DFT results

When a S dopant on an I site (S_I) in Sr2OI2 (Ibam) (substitution level 1/12) is calculated with DFT (r2SCAN), the net spin moment of the cell is 1 μB and the largest spin moment on one atom is 0.663 μB.

We ran SOGGA11 on Na6P2SbSe7 (Cm) (intermediate pair) (remark: doubtful: the moment doesn't fit the electron count, so bands are partly filled on this k-mesh) and found that its net spin moment of the cell is 1.069 μB and its largest spin moment on one atom is 0.102 μB.

We ran DFT (r2SCAN) on the neutral O vacancy (V_O) in Sr2OPo (P4/nmm) (cell size N_atoms = 32) (remark: doubtful) and found that its net spin moment of the cell is 0.127 μB and its largest spin moment on one atom is 0.015 μB.

We ran r2SCAN+D3(BJ)-ATM on the neutral In vacancy (V_In) (site 2 of 8) in ordered InAs0.375Sb0.625 (R3m) (cell size N_atoms = 48) (remark: doubtful: the moment doesn't fit the electron count, so bands are partly filled on this k-mesh) and found that its net spin moment of the cell is 0.760 μB and its largest spin moment on one atom is 0.091 μB.

When a neutral C vacancy in YMnC2 (P63/mmc) (32-atom cell) is calculated with DFT (r2SCAN) (remark: doubtful), the net spin moment of the cell is 22.86 μB.

We ran DFT (r2SCAN) on a Ge dopant on an Al site (Ge_Al) in ordered Sc0.5Al0.5N (Pmc2_1) (substitution level 1/8) (remark: doubtful: the moment doesn't fit the electron count, so bands are partly filled on this k-mesh) and found that its net spin moment of the cell is 0.725 μB and its largest spin moment on one atom is 0.071 μB.

We ran BEEF-vdW on a Fe dopant on an Al site (Fe_Al) in B1 aluminum nitride (substitution level 1/16) and found that its net spin moment of the cell is 5 μB and its largest spin moment on one atom is 3.791 μB.

We ran vdW-DF-C09 on a Mn dopant on a Ti site (Mn_Ti) (3-fold site) in 413 MAX phase Ti4AlN3 (12.5% Mn substitution) (remark: doubtful: the moment doesn't fit the electron count, so bands are partly filled on this k-mesh) and found that its net spin moment of the cell is 0.705 μB and its largest spin moment on one atom is 0.651 μB.